Simulation summary

Formula  Symmetry  System  Method  Workfunction [eV]
RbV₄O₁₀ (001) surface  Cmcm  -  r²SCAN  5.34
Ni₂Zn₂Ge (112̄0) surface  P3̄m1  no spin  r²SCAN  4.71